Computed values

Formula; Space group; Case; Theory; Defect bond length d_H-O from a single-k-point calculation in the 72-site supercell [Å]; H···O separation between the defect's hydrogen atom and the nearest acceptor it points towards in the 72-site cell with a single k-point [Å]
alpha-quartz GeO2; P3121; vacancy of Ge next to interstitial H, charge -3, C1 symmetry; HSE06 at r²SCAN's lattice; 1.045; 1.475